Computed values

- Cu₂Mg₂Ca(010) in C2/m, 8.1 Å film: r2SCAN+D3(BJ) electronic density of states near the Fermi level (within about 0.2 eV) 0.500 states/eV per atom
- PdNb₃(010) in Cmmm, 4.4 Å film: r2SCAN+SOC electronic density of states near the Fermi level (within about 0.2 eV) 0.868 states/eV per atom
- BiAuPd₂, (110)-oriented slab, about 9 Å thick: HSE12s (remark: doubtful) electronic density of states near the Fermi level (within about 0.2 eV) 0.356 states/eV per atom
- MoIr2 in Pnma, (100) surface, 4.8 Å film: HSEsol electronic density of states near the Fermi level (within about 0.2 eV) 0.674 states/eV per atom
- GaZn₃Pt₄(100) in I4/mmm, 8.0 Å film: HISS electronic density of states near the Fermi level (within about 0.2 eV) 0.243 states/eV per atom
- HfPd4Zn5 in P4/mmm: HSE06 electronic density of states near the Fermi level (within about 0.2 eV) 0.296 states/eV per atom
- RhY₂Si₂ in C2/m: r2SCAN+D3(BJ) electronic density of states near the Fermi level (within about 0.2 eV) 0.599 states/eV per atom
- Al₆Ni₅Ru(010) in Cmmm, 18.4 Å film: GGA-PBEsol electronic density of states near the Fermi level (within about 0.2 eV) 0.485 states/eV per atom
- Pt₈V in I4/mmm: r²SCAN electronic density of states near the Fermi level (within about 0.2 eV) 0.988 states/eV per atom
- VHfS₂Te₂ in P2/m, two-dimensional crystal, 1 layer: LDA electronic density of states near the Fermi level (within about 0.2 eV) 0.685 states/eV per atom, degree of spin polarisation around E_F 58.70 %, largest local magnetic moment (spin contribution) 1.047 Bohr magnetons
- Sc2VC2 in C2/c, (010) surface, 19.3 Å film: HSE06 electronic density of states near the Fermi level (within about 0.2 eV) 0.421 states/eV per atom
- PdAuSn6Sb2 in C2, (100) surface, 17.4 Å film: GGA-PBEsol electronic density of states near the Fermi level (within about 0.2 eV) 0.421 states/eV per atom
- Y2IrSi2 in P4/mbm, (100) surface, 9.7 Å film: GGA-PBEsol electronic density of states near the Fermi level (within about 0.2 eV) 0.662 states/eV per atom
- HfScTe₄ in P2/m, two-dimensional crystal, 1 layer: LDA electronic density of states near the Fermi level (within about 0.2 eV) 0.363 states/eV per atom
- Fe₅Cr₄(100) in I4/mmm, 8.3 Å film: GGA-PBEsol (remark: doubtful) electronic density of states near the Fermi level (within about 0.2 eV) 1.014 states/eV per atom, degree of spin polarisation around E_F -11.05 %, largest local magnetic moment (spin contribution) 2.307 Bohr magnetons
- InAu₃Pd(010) in Cmcm, 10.7 Å film: HSE06 electronic density of states near the Fermi level (within about 0.2 eV) 0.339 states/eV per atom
- AgS₂(001) in Pa3̄, 9.2 Å film: r²SCAN electronic density of states near the Fermi level (within about 0.2 eV) 0.570 states/eV per atom
- Mo₂V(010) in P2₁/m, 10.9 Å film: r²SCAN electronic density of states near the Fermi level (within about 0.2 eV) 0.827 states/eV per atom
- CoZrGe(100) in P4/nmm, 5.7 Å film: GGA-PBEsol electronic density of states near the Fermi level (within about 0.2 eV) 0.884 states/eV per atom
- WTa₅(110) in P4/mmm, 9.2 Å film: vdW-DF3-opt1 (remark: doubtful) electronic density of states near the Fermi level (within about 0.2 eV) 1.026 states/eV per atom
- RhSc₃(010) in Pnma, 12.6 Å film: r²SCAN electronic density of states near the Fermi level (within about 0.2 eV) 1.190 states/eV per atom
- Fe₃Mn(0001) in P6₃/mmc, 3.9 Å film: GGA-PBEsol (remark: doubtful) electronic density of states near the Fermi level (within about 0.2 eV) 1.349 states/eV per atom, degree of spin polarisation around E_F 23.25 %, largest local magnetic moment (spin contribution) 1.906 Bohr magnetons
- Nb₂Ta₂HfC₅(100) in C2/m, 10.6 Å film: r2SCAN+SOC electronic density of states near the Fermi level (within about 0.2 eV) 0.337 states/eV per atom
- AlB2-type chromium diboride(101̄1), 9.6 Å film: TM electronic density of states near the Fermi level (within about 0.2 eV) 0.460 states/eV per atom, largest local magnetic moment (spin contribution) 0.000 Bohr magnetons
- PdCo₂La₆ in P3̄1m: HSE06 electronic density of states near the Fermi level (within about 0.2 eV) 0.756 states/eV per atom
- Ta3Cu2Al3 in P3m1, (11-20) surface, 10.9 Å film: r²SCAN electronic density of states near the Fermi level (within about 0.2 eV) 0.477 states/eV per atom
- U2Co3Si in P63/mmc, (10-10) surface, 8.7 Å film: LDA electronic density of states near the Fermi level (within about 0.2 eV) 1.700 states/eV per atom, degree of spin polarisation around E_F 14.03 %, largest local magnetic moment (spin contribution) 1.113 Bohr magnetons
- Ga₂Cu₂LaMg(112̄0) in P3̄m1, 8.5 Å film: GGA-PBEsol electronic density of states near the Fermi level (within about 0.2 eV) 0.746 states/eV per atom
- Sc2HfGe2 in P4/mbm: HSEsol electronic density of states near the Fermi level (within about 0.2 eV) 0.577 states/eV per atom
- Sn₄Cu₂Ag, (101̄1)-oriented slab, about 7 Å thick (on the ordered crystal's own axes): optB86b-vdW electronic density of states near the Fermi level (within about 0.2 eV) 0.418 states/eV per atom
- Cu2Al, (001) film, about 11 Å thick: LDA (VWN) electronic density of states near the Fermi level (within about 0.2 eV) 0.275 states/eV per atom
- diniobium carbide (Nb₂C) in P3̄m1, (101̄0)-oriented surface, 13.5 Å film: r²SCAN electronic density of states near the Fermi level (within about 0.2 eV) 0.537 states/eV per atom